Calculated properties

## NpO6U2 [P-3m1, trigonal]
r2SCAN+U results
electron mass (in the ab plane): 3.1 m_e

## AgS4SiY [P2_1/m, monoclinic]
r2SCAN results
electron mass (at 20° from [10−1]): 0.33 m_e
electron mass (along b): 0.94 m_e
electron mass (at 11° from [101]): 8.1 m_e

## Mg3CdO4 [Cmmm]
r2SCAN results
electron mass (along a): 0.31 m_e
electron mass (along b): 0.32 m_e
electron mass (along c): 0.33 m_e

## TaAsPCl13 [Cmc21]
r2SCAN+rVV10 results
electron mass (along c): 7.7 m_e

## C12H14BrNO2 [P21]
r2SCAN+rVV10 results
electron mass (at 9° from a): 12 m_e

## KNbO8V2 [Pnma, orthorhombic]
r2SCAN results
electron mass (along b): 2.1 m_e
electron mass (along c): 2.7 m_e
electron mass (along a): 7.2 m_e

## BaNiUS4 [P-1]
r2SCAN results
electron mass (at 8° from the normal to the bc plane): 1.0 m_e
electron mass (at 2° from b): 5.8 m_e
electron mass (at 7° from c): 7.8 m_e

## CrSe4TiV [Cm, monoclinic]
r2SCAN results
electron mass (along b): 0.82 m_e
electron mass (at 31° from [101]): 2.3 m_e
electron mass (at 12° from [10−1]): 15 m_e